With HSE06 (relaxed in HSE06), we obtain for hydrogen interstitial in melt-quenched amorphous InGaZnO₄ (3 K/ps) (168-atom model no. 3) (remark: a learned potential made the glass; not checked against measurements; the RPA puts such levels lower in energy) a transition level below conduction band (+1/-1, between each charge's most stable site, counting only the hydride at -1) of -0.88 eV and a transition level below conduction band (+1/-1, between each charge's most stable site) of -0.54 eV.